First-principles data

When LuMn2AlAs (I4mm) is calculated with r2SCAN, the magnetic moment per atom is 0.95 μB per atom.
We ran PBE on Tl2MnCoBr6 (#164) (biaxial ε_∥ = +0.75%, (0001) plane) and found that its magnetic moment per atom is 0.79 μB per atom.
We ran PBEsol on W2VN3 (#12) and found that its magnetic moment per atom is 0.00 μB per atom.
When GdScTe2 (#166) (ε_[1-100] = -1.6%, uniaxial) is calculated with r2SCAN, the magnetic moment per atom is 1.74 μB per atom.
We ran PBE+U on Ba3V2Si4O14 (#5) and found that its magnetic moment per atom is 0.17 μB per atom.
We ran PBEsol on Sr2CrSnO6 (Fm-3m) and found that its magnetic moment per atom is 0.20 μB per atom.
We ran PBE on NiFe (#166) ((0001)-plane biaxial strain: +1.6%, cell clamped out of plane) and found that its magnetic moment per atom is 1.65 μB per atom. In the lab, unstrained Fe0.5Ni0.5 (alloy, Fm-3m) shows a saturation moment per atom of 1.56 μB (single crystal, 300 K, disordered, volume magnetization).
We ran r2SCAN on fluorite PrO2 (Fm-3m) (at 12 GPa) and found that its magnetic moment per atom is 0.33 μB per atom.